Computed values

HSE06 on r²SCAN+rVV10 geometries gives P42/nmc tetragonal ZrO$_{2}$, Mg on 6.25% of cation sites, compensating O vacancies on 3.12% of O sites (relaxed lattice parameters and positions (zero stress), one Zr$_{30}$Mg$_{2}$O$_{62}$ SQS, no configurational averaging) (remark: not checked against measurements) a theoretical VBM–CBM gap (counting any defect levels) of 5.65 eV. HSE06 on r²SCAN+rVV10 geometries gives Sc-doped wurtzite GaN with Sc on 25% of cation sites ((0001)-oriented film at 0% epitaxial strain, biaxial, one Ga$_{36}$Sc$_{12}$N$_{48}$ special quasirandom structure, uniform switching through the hexagonal layered (h-BN-type) phase) a theoretical VBM–CBM gap (at the transition state) of 3.21 eV. HSE06 on r²SCAN+rVV10 geometries gives the polar o-phase of HfO$_{2}$ (Pca2₁) ((011) film under -3% biaxial strain, lowest of the unconstrained polarization-reversal paths found, 32 f.u. reversed) a theoretical VBM–CBM gap (at the transition state) of 6.13 eV. DFT-r2SCAN gives tin-doped tetragonal ZrO$_{2}$ (P42/nmc) with 6.25% of cation sites taken by Sn and 3.12% of O sites empty without charge compensation (relaxed lattice parameters and positions (zero stress), one Zr$_{30}$Sn$_{2}$O$_{62}$ SQS, no configurational averaging) (remark: not checked against measurements) a theoretical VBM–CBM gap (counting any defect levels) of 3.04 eV. HSE06 on r²SCAN+rVV10 geometries predicts that polar orthorhombic (Pca21) ZrO2 with Sn on 12.5% of the cation sites (stress-free, one quasi-random Zr28Sn4O64 cell, uniform polarization reversal with the polar and spacer layers swapping roles) (remark: another path to the same state is lower) has a theoretical VBM–CBM gap (at the transition state) of 5.73 eV. HSE06 on r²SCAN+rVV10 geometries predicts that Al,Nb-codoped polar orthorhombic HfO$_{2}$ (Pca2₁) with 12.5% Al and 12.5% Nb on the cation sites (stress-free cell, one SQS of composition Hf$_{24}$Al$_{4}$Nb$_{4}$O$_{64}$, uniform +P to -P reversal, polar ↔ spacer layers) has a theoretical VBM–CBM gap (at the transition state) of 4.72 eV. DFT-HSE06 predicts that yttrium and tungsten co-doped Hf$_{0.5}$Zr$_{0.5}$O$_{2}$, monoclinic P21/c polymorph, 12.5% and 6.25% of cation sites respectively (relaxed lattice parameters and positions (zero stress), one Hf$_{13}$Zr$_{13}$Y$_{4}$W$_{2}$O$_{64}$ SQS, no configurational averaging) (remark: not checked against measurements) has a theoretical VBM–CBM gap (counting any defect levels) of 3.92 eV. r²SCAN+rVV10 gives P42/nmc tetragonal Hf$_{0.5}$Zr$_{0.5}$O$_{2}$, Fe on 18.8% of cation sites, compensating O vacancies on 4.69% of O sites (relaxed lattice parameters and positions (zero stress), one Hf$_{13}$Zr$_{13}$Fe$_{6}$O$_{61}$ SQS, no configurational averaging) (remark: not checked against measurements; the tetragonal cell is distorted, and is tetragonal only on average) a theoretical VBM–CBM gap (counting any defect levels) of 1.54 eV. HSE06 on r²SCAN+rVV10 geometries predicts that P42/nmc tetragonal ZrO$_{2}$, Ga on 6.25% of cation sites, compensating O vacancies on 1.56% of O sites (epitaxial constraint: polar phase (001), biaxial strain -3%, orientation of lowest energy for this phase, 1 SQS, Zr$_{30}$Ga$_{2}$O$_{63}$) (remark: not checked against measurements) has a theoretical VBM–CBM gap (counting any defect levels) of 5.40 eV. DFT-r2SCAN gives the tetragonal P42/nmc phase of ZrO$_{2}$ with Sc on 6.25% of the cation sublattice, 1.56% of O sites vacant for charge compensation and a further 3.12% vacant without compensation (relaxed lattice parameters and positions (zero stress), one Zr$_{30}$Sc$_{2}$O$_{61}$ SQS, no configurational averaging) (remark: not checked against measurements) a theoretical VBM–CBM gap (counting any defect levels) of 1.32 eV. DD-PBE0 on r²SCAN+rVV10 geometries gives Ruddlesden-Popper Sr4Ti3O10 with 1 Zr for Ti in 2 formula units (stress-free, space group C2/m) (remark: not checked against measurements) a theoretical VBM–CBM gap of 3.59 eV. HSE06 on r²SCAN+rVV10 geometries gives ZrO$_{2}$ (polar orthorhombic, Pca2_1) co-doped with Al on 3.12% and Ga on 3.12% of cation sites, with charge-compensating vacancies on 1.56% of the O sublattice (stress-free cell, one SQS of composition Zr$_{30}$AlGaO$_{63}$, uniform +P to -P reversal, polar ↔ spacer layers) a theoretical VBM–CBM gap (at the transition state) of 5.09 eV. HSE06 on r²SCAN+rVV10 geometries gives HfO$_{2}$ (Pbcn, SG 60) with cerium at 6.25% of cation sites (epitaxial constraint: polar phase (001), biaxial strain 0%, orientation of lowest energy for this phase, 1 SQS, Hf$_{30}$Ce$_{2}$O$_{64}$) (remark: not checked against measurements) a theoretical VBM–CBM gap (counting any defect levels) of 4.14 eV. HSE06 on r²SCAN+rVV10 geometries gives Hf$_{0.5}$Zr$_{0.5}$O$_{2}$:Cd (Pca2₁, 9.38% cation-site substitution, 4.69% of O sites vacant for charge balance) (stress-free, single Zr$_{15}$Hf$_{14}$Cd$_{3}$O$_{61}$ special quasirandom structure, lowest-barrier path found without constraints for polarization reversal in 32 formula units) (remark: the polar phase is strongly distorted; a more distorted form of the stress-free polar phase is lower; the saddle is unconfirmed) a theoretical VBM–CBM gap (at the transition state) of 4.90 eV. DFT (LDA) gives rutile TiO$_{2}$ with 2 Y_Ti and 1 V_O per 8-f.u. cell ((101) film strained to lattice-match RuO$_{2}$, minimum-energy configuration among those sampled, P1 space group) (remark: not checked against measurements; the rutile cell is partly reconstructed) a theoretical VBM–CBM gap of 2.58 eV. HSE06 on r²SCAN+rVV10 geometries gives polar orthorhombic (Pca21) ZrO2 (clamped to the polar phase's (111) plane at 0% biaxial strain, in its own lowest orientation) (remark: not checked against measurements) a theoretical VBM–CBM gap of 5.52 eV. HSE06 on r²SCAN+rVV10 geometries predicts that monoclinic (P21/c) Hf0.5Zr0.5O2 with Ba on 3.12% of the cation sites and compensating vacancies on 1.56% of the O sites (clamped to the polar phase's (001) plane at -2% biaxial strain, in its own lowest orientation, one quasi-random Zr16Hf15BaO63 cell) (remark: not checked against measurements) has a theoretical VBM–CBM gap (counting any defect levels) of 5.37 eV. HSE06 on r²SCAN+rVV10 geometries predicts that antipolar orthorhombic Pbca Hf$_{0.5}$Zr$_{0.5}$O$_{2}$ (epitaxial constraint: polar phase (111), biaxial strain +1%, orientation of lowest energy for this phase, 1 SQS, Hf$_{16}$Zr$_{16}$O$_{64}$) (remark: not checked against measurements) has a theoretical VBM–CBM gap of 5.58 eV. HSE06 on r²SCAN+rVV10 geometries gives rock salt Al0.67Sc0.33N with Ga on 33.3% of the cation sites (stress-free, one quasi-random Sc16Al16Ga16N48 cell) (remark: this method missed its lab check) a theoretical VBM–CBM gap (counting any defect levels) of 2.82 eV. r²SCAN+rVV10 predicts that anatase TiO2 with 1 Sc for Ti and 1 Cl for O in 8 formula units (lowest arrangement found, stress-free, space group P1) (remark: not checked against measurements; functionals give different space groups) has a theoretical VBM–CBM gap of 2.58 eV. HSE06 on r²SCAN+rVV10 geometries predicts that Be-doped wurtzite ZnO with Be on 50% of cation sites (stress-free, single Zn$_{24}$Be$_{24}$O$_{48}$ special quasirandom structure, lowest-barrier path found without constraints for polarization reversal in 48 formula units) has a theoretical VBM–CBM gap (at the transition state) of 4.34 eV. HSE06 on r²SCAN+rVV10 geometries predicts that HfO$_{2}$ (polar orthorhombic, Pca2_1) co-doped with La on 3.12% and Sc on 3.12% of cation sites, with charge-compensating vacancies on 1.56% of the O sublattice (zero stress, single Hf$_{30}$LaScO$_{63}$ SQS, homogeneous polarization switching via Pbcm, O ions crossing the cation planes) has a theoretical VBM–CBM gap (at the transition state) of 4.92 eV. DFT-r2SCAN predicts that wz-GaN with Si and compensating vacancies on 6.25% and 2.08% of the cation lattice sites, respectively (relaxed lattice parameters and positions (zero stress), one Ga$_{44}$Si$_{3}$N$_{48}$ SQS, no configurational averaging) (remark: the same calculation in HSE06 missed its lab check) has a theoretical VBM–CBM gap (counting any defect levels) of 1.34 eV. r²SCAN+rVV10 gives HfO$_{2}$ in the polar orthorhombic Pca2_1 structure with Zr replacing 75% of the cations, the dopants filling adjacent (001) cation planes of the polar phase in turn (fully relaxed Zr$_{24}$Hf$_{8}$O$_{64}$ supercell) a theoretical VBM–CBM gap (counting any defect levels) of 4.45 eV.